Calculations on Pt3S2Se4 (P3m1, #156) (biaxially strained by +1.5% in the (0001) plane, cell otherwise fixed) with PBE+D3(BJ) yield an energy relative to the unstrained cell of 6.898 meV/atom and a mean in-plane stress, positive in tension of 3.708 GPa.

With SevenNet-l3i5 (machine-learned potential), we obtain for CdZnTe2 (P3m1, #156) (ε_[1-100] = +0.8%, uniaxial) an energy relative to the unstrained cell of 0.243 meV/atom and a uniaxial stress, positive in tension of 0.296 GPa.

Calculations on K2Zn6O7 (P42/mnm, #136) (biaxially strained by +1.5% in the (100) plane, cell otherwise fixed) with DFT (PBEsol) yield an energy relative to the unstrained cell of 1.797 meV/atom and a mean in-plane stress, positive in tension of 2.570 GPa.

Calculations on Cu2ZnSnS4 (I-4) (+1.5% uniaxial strain along [001]) with DFT (PBE) yield an energy relative to the unstrained cell of 0.721 meV/atom and a uniaxial stress, positive in tension of 0.756 GPa.

With MACE-MPA-0+D3(BJ) (machine-learned potential), we obtain for BaPbHf2O6 (Pmm2, #25) (ε_[001] = +0.8%, uniaxial) an energy relative to the unstrained cell of 0.659 meV/atom and a uniaxial stress, positive in tension of 1.774 GPa.

With rSCAN, we obtain for InAlBi2 (P-4m2) (+0.8% biaxial strain in the (001) plane) an energy relative to the unstrained cell of 0.782 meV/atom and a mean in-plane stress, positive in tension of 0.441 GPa.

Calculations on MgZnO2 (P3m1, #156) (biaxially strained by +2% in the (10-10) plane, cell otherwise fixed) with DFT (PBE) yield an energy relative to the unstrained cell of 7.541 meV/atom and a mean in-plane stress, positive in tension of 4.976 GPa.

Calculations on T′-La438 ((001) plane strained biaxially by +1%) with CHGNet 0.3.0 (machine-learned potential) yield an energy relative to the unstrained cell of 1.859 meV/atom and a mean in-plane stress, positive in tension of 2.188 GPa.